[MACE-MPA-0 (machine-learned potential)] YHf2Al6 (P6/mmm): formation energy from the elements = -0.4 eV per atom
[DFT (LDA)] Ga2Se2S (Cm): formation energy from the elements = -0.6 eV per atom
[rev-vdW-DF2] RuFe5 (Cmmm, no. 65) (remark: doubtful: it includes the strain energy of another functional's geometry): formation energy from the elements = 0.1 eV per atom
[DFT-r2SCAN] Al2CoMo (P4/mmm, no. 123) (remark: not the ground state; doubtful): formation energy from the elements = -0.2 eV per atom